Computed values

When a Ti atom (in C11H18OTi; bonded to O and 5 C, and to 2 O of the surface) of the adsorbed product of the step O-H* + O-Ti(C5Me5)(OMe)2* → (O)2Ti(C5Me5)(OMe)* + MeOH (earlier: Ti(C5Me5)(OMe)3 binds at O-H and loses OMe as MeOH) on hydroxylated anatase TiO2(001), with 4.7 terminal OH per nm² (coverage 0.78 per nm²) is calculated with PBEsol ΔSCF on r²SCAN+rVV10 geometries (remark: its lab check passed, but had no case like this; the real surface's full reconstruction is left out; the product may have lower forms; less sure for a transition metal in a compound), the binding energy offset of the titanium 2p3/2 photoemission peak from the substrate's own peak is -1.07 eV.